Simulation summary

* CaGa2GeN4 (No. 121): r2SCAN with the gap of HSE06, with independent particles highest principal refractive index at 532 nm 2.39
* Ba3WN4 (No. 61): r2SCAN with the gap of HSE06, with independent particles highest principal refractive index at 532 nm 2.48
* Sr4LaO(BO3)3 (No. 8): r2SCAN with the gap of HSE06, with independent particles highest principal refractive index at 532 nm 1.74
* KMgSb (No. 129), gap: G0W0, wavelength: 532, height: 106: r2SCAN with the gap of G0W0 from r2SCAN, with independent particles highest principal refractive index at 532 nm 2.99
* calcite-type scandium orthoborate (No. 167): r2SCAN with the gap of HSE06, with independent particles highest principal refractive index at 532 nm 1.87
* Zn3Al2Te6 (No. 146): r2SCAN with the gap of HSE06, with independent particles highest principal refractive index at 532 nm 3.06
* Mg2Ge3O8 (No. 212): r2SCAN with the gap of HSE06, with independent particles highest principal refractive index at 532 nm 1.79
* La2ZnO4 (No. 64): r2SCAN with the gap of HSE06, with independent particles highest principal refractive index at 532 nm 2.16
* SrMg2As2 (No. 164), gap: G0W0, wavelength: 532, height: 106: r2SCAN with the gap of G0W0 from r2SCAN, with independent particles highest principal refractive index at 532 nm 3.06
* GaAl2N3 (No. 8): r2SCAN with the gap of HSE06, with independent particles highest principal refractive index at 532 nm 2.14
* orthorhombic CaHfO3 (Pnma): r2SCAN with the gap of HSE06, with independent particles highest principal refractive index at 532 nm 2.00